According to r2SCAN+rVV10, the reaction B-O-H* + HfCl4 → B-O-HfCl3* + HCl (next cycle's ligand exchange; following O-H* + BCl3 → O-BCl2* + HCl and then O-BCl2* + H2O → O-BCl(OH)* + HCl and then O-BCl(OH)* + H2O → O-B(OH)2* + HCl; the grafted B is bonded to one O of the surface) on hydroxylated α-cristobalite SiO2(101) with 4.9 single silanols per nm² (1.63 nm² supercell) has a d(H–Cl) at the TS (bond formed) of 1.42 Å, a d(Hf–O) at the TS (bond formed) of 2.08 Å, a d(O–H) at the TS (bond cleaved) of 1.44 Å, a d(Hf–Cl) at the TS (bond cleaved) of 2.71 Å and a lower limit of the transition-state imaginary frequency of 388 1/cm.